formula & symmetry & method & result \\
\hline
trigonal FeCo8Ni & P3m1, No. 156 & EAM (force field) & lowest optical phonon at the zone centre (negative if imaginary) 40.70 cm⁻¹ \\
hexagonal WMnZnAl9 & P-6m2, No. 187 & SevenNet-0 (machine-learned potential) & energy of formation -0.13 eV/atom \\